According to r²SCAN, Ag3Sn (Pmmn, orthorhombic) (Strukturbericht D0_a, b < c < a setting, shearing along [100] on (010), other stresses held at zero) has a distance between the Ag-Sn neighbours that the load stretches most (at 0% shear strain) of 2.970 Å, a distance between the Ag-Sn neighbours that the load stretches most (at 1.4% shear strain) of 2.988 Å, a distance between the Ag-Sn neighbours that the load stretches most (at 3.5% shear strain) of 3.018 Å, a distance between the Ag-Sn neighbours that the load stretches most (at 7% shear strain) of 3.077 Å, a distance between the Ag-Sn neighbours that the load stretches most (at 8.8% shear strain) of 3.110 Å and a distance between the Ag-Sn neighbours that the load stretches most (at 9.6% shear strain) of 3.128 Å.